Computed values

trigonal TaVC (P3m1), N atom occupying a C lattice site, 1 in every 9 substituted / GGA-PBE / substitution energy -1.1 eV
tungstenite (WS2) (P63/mmc), As atom occupying a S lattice site, doped at 1 in 16, biaxially strained by +2.4% in the (0001) plane / MACE-MPA-0+D3(BJ) (machine-learned potential) / substitution energy 1.7 eV
trigonal GaP (P3m1), Si atom occupying a P lattice site, 1 in every 18 substituted / PBE+D3(BJ) (remark: doubtful: it includes the strain energy of another functional's geometry) / substitution energy 1.8 eV
orthorhombic V3GeN (Cmcm), O atom occupying a N lattice site, 1 in every 6 substituted / GGA-PBEsol / substitution energy -0.7 eV
trigonal Ge2SbAuTe5 (P3m1), Bi atom occupying a Ge lattice site (site 1 of 2), 1 in every 8 substituted / PET-OMat-S (machine-learned potential) (remark: doubtful: it includes the strain energy of another functional's geometry) / substitution energy 0.0 eV
trigonal InAl2P2As (P3m1), Si atom occupying a P lattice site (next to 4 Al), 1 in every 8 substituted / GGA-PBEsol / substitution energy 2.0 eV
Co2NiSi6 (P-3m1), Zn substituting for Si (next to 4 Co), 1 in 24 / SevenNet-0 (machine-learned potential) / substitution energy 0.4 eV
beta-NiAs2, Cu atom occupying a Ni lattice site, 1 in every 8 substituted / r²SCAN / substitution energy 1.2 eV
trigonal PbSi5 (P3m1), Ga atom occupying a Pb lattice site, 1 in every 4 substituted / MACE-MPA-0 (machine-learned potential) / substitution energy -1.2 eV
rhombohedral La2TiBiO6 (R3), Zr atom occupying a Ti lattice site, 1 in every 4 substituted / PET-OMat-S (machine-learned potential) / substitution energy -1.0 eV
tetragonal Ba2ZrTiO6 (P4mm), Cl atom occupying an O lattice site (next to 2 Zr), 1 in every 24 substituted / GGA-PBE / substitution energy 4.4 eV
trigonal TiTa3Al2C2 (P3m1), N atom occupying a C lattice site (next to 6 Ta), 1 in every 8 substituted / r²SCAN / substitution energy -0.5 eV
monoclinic InGaO3 (Cm), F atom occupying an O lattice site (next to 2 Ga), 1 in every 18 substituted / GGA-PBE / substitution energy -0.3 eV
pyrite CuS2, Ni atom occupying a Cu lattice site, 1 in every 8 substituted / GGA-PBE / substitution energy -0.6 eV
MnP-type NiSi (Pnma), Al substituting for Si, 1 in 16 / GGA-PBE / substitution energy -0.1 eV
rhombohedral Ga2CS (R3m), Sb atom occupying a S lattice site, 1 in every 7 substituted / PET-OMAD-S+D3(BJ) (machine-learned potential) / substitution energy 2.8 eV